Computed values

Compound, Symmetry, Case, Functional, Remark, Result
monoclinic BaZrSn2O7, No. 5, -, DFT (PBEsol), -, conduction-band effective mass 0.43 m_0
TiPt3Al5, Imm2, -, OFR2, doubtful: it includes the strain energy of another functional's geometry, formation energy from the elements -0.87 eV/atom
magnesium dichloride, -, 2D sheet, r2SCAN meta-GGA, -, ionization potential 8.64 eV
rhombohedral FeCuO3, No. 148, -, PBEsol+DMFT, -, largest long-lived d-shell local moment in the paramagnetic state 1.993 μ_B; largest unscreened (instantaneous) d-shell local moment 2.327 μ_B